Calculations on A15 trimolybdenum silicide with GGA-PBEsol (remark: not checked against measurements) yield a squared Drude plasma energy of 33.3 eV².